Simulation summary

Task: estimate the DFT-LDA result for ordered Na₀.₅Li₀.₅BeAs(112̄0) (P3̄m1) (7.6 Å film).
Answer: electron affinity χ 3.35 eV

Q: What does r2SCAN meta-GGA give for GdZnAsO(100) (P4/nmm) (7.9 Å film)?
A: The electron affinity χ is 2.54 eV.

Q: What does N12 give for Sr₂Ag₂PBi(112̄0) (P3m1) (9.3 Å film)?
A: The electron affinity χ is 2.83 eV.

Q: What does HSE12 give for PdTeI(001) (P4₂/mmc) (11.2 Å film)?
A: The electron affinity χ is 5.46 eV.

Q: What does HSE06 hybrid DFT give for HfSn₂GeO₈(100) (Cmmm) (9.9 Å film)?
A: The electron affinity χ is 5.22 eV.

Q: What does DFT (PBEsol) give for TlZnCl₃(001) (C2/m) (9.7 Å film)?
A: The electron affinity χ is 2.91 eV.

Q: What does r2SCAN meta-GGA give for HfO₂(010) (Pbcn) (11.4 Å film)?
A: The electron affinity χ is 2.54 eV.
In experiments on HfO2 (phase not stated), the electron affinity is 2.5 eV.

Task: estimate the r²SCAN+D4 result for Rb₂TeCl₂Br₄(101) (I4/m) (6.1 Å film).
Answer: electron affinity χ 3.67 eV

Task: estimate the DFT-LDA result for BaMgSi(010) (Pnma) (11.9 Å film).
Answer: electron affinity χ 3.11 eV

Task: estimate the DFT (PBEsol) result for the (010) surface of SnGe3Se3Te (Cm) (10.1 Å film).
Answer: electron affinity χ 4.17 eV

Q: What does optB86b-vdW give for a nanosheet of GeP (R3̄m) (2 layers)?
A: The electron affinity χ is 4.81 eV.

Task: estimate the EV93 result for Cs₂Cd₂OSe₂(010) (C2/m) (8.7 Å film).
Answer: electron affinity χ 2.20 eV

Task: estimate the r2SCAN meta-GGA result for the (11-20) surface of K2Pb2AsSb (P3m1) (8.8 Å film).
Answer: electron affinity χ 2.37 eV

Task: estimate the r2SCAN meta-GGA result for a (010)-oriented slab of Mg₂BN₂Br (about 10 Å thick, with Ga for the outermost B).
Answer: electron affinity χ 2.74 eV

Q: What does DFT (PBEsol) give for KGdPdO₃(100) (C2/m) (12.5 Å film)?
A: The electron affinity χ is 2.68 eV.

Task: estimate the HSE06+D3 result for a nanosheet of ordered SnS₀.₅Se₁.₅ (P1̄) (2 layers).
Answer: electron affinity χ 5.15 eV

Q: What does TASK give for LaMnSbO₆(112̄0) (P312) (5.1 Å film)?
A: The electron affinity χ is 5.09 eV.

Task: estimate the HSE06 hybrid DFT result for Cs₂TeCl₄Br₂(100) (I4/mmm) (11.3 Å film).
Answer: electron affinity χ 3.52 eV

Task: estimate the r2SCAN meta-GGA result for the (001) surface of BaSiSe3 (C2/m) (16.0 Å film).
Answer: electron affinity χ 2.47 eV

Task: estimate the r2SCAN meta-GGA result for the (11-20) surface of Cs4ZnAs2 (R-3m) (6.2 Å film).
Answer: electron affinity χ 0.85 eV

Q: What does DFT (PBEsol) give for Ag₂SnS₂Te(100) (Cmc2₁) (18.4 Å film)?
A: The electron affinity χ is 4.44 eV.

Task: estimate the DFT-LDA result for IrSb₂(010) (P2₁/c) (6.6 Å film).
Answer: electron affinity χ 4.57 eV

Task: estimate the HSE06 hybrid DFT result for PuOCl(100) (P4/nmm) (3.9 Å film) (remark: doubtful).
Answer: electron affinity χ 2.58 eV

Task: estimate the r2SCAN meta-GGA result for the (100) surface of CsRbPdSe2 (Imm2) (15.3 Å film).
Answer: electron affinity χ 2.46 eV

Q: What does r2SCAN meta-GGA give for a (112̄0)-oriented slab of KRhF₆ (about 8 Å thick)?
A: The electron affinity χ is 7.88 eV.

Q: What does DFT (PBEsol) give for KInS(001) (Cmcm) (12.0 Å film)?
A: The electron affinity χ is 2.82 eV.

Task: estimate the HSE06 hybrid DFT result for the (001) surface of V2TiO5 (Cmcm) (14.6 Å film).
Answer: electron affinity χ 2.95 eV

Q: What does TM give for CaZnSbH(112̄0) (R3̄m) (8.6 Å film)?
A: The electron affinity χ is 3.09 eV.

Q: What does GAM give for the (11-20) surface of Sr2CN2F2 (P-3m1) (4.0 Å film)?
A: The electron affinity χ is 1.49 eV.

Q: What does HISS+SOC give for Cs₄BeP₂(101̄0) (R3̄m) (5.2 Å film)?
A: The electron affinity χ is 1.09 eV.

Q: What does HSE06 hybrid DFT give for the (101) surface of La2Hf2O5Se2 (I4/mmm) (4.0 Å film)?
A: The electron affinity χ is 2.16 eV.

Q: What does HSE06 hybrid DFT give for NaO(010) (Immm) (9.7 Å film)?
A: The electron affinity χ is 1.69 eV.